formula	system	functional	remark	change in electron barrier height on polarisation reversal (pointing away from the electrode minus towards it) [eV]
ferroelectric Pca2_1 Hf₀.₅Zr₀.₅O₂(001) film sandwiched between W(110) electrodes under short-circuit conditions	8 cation planes thick, ordered alloy, bcc W strained to fit the film, abrupt single-domain model, polarization counted from cubic fluorite, with Hf in place of all the outermost cations at its top interface, at the top electrode	LDA on r²SCAN+rVV10 geometries	the same calculation in r2SCAN+rVV10 missed its lab check; includes any change in the interface's bonding	-0.46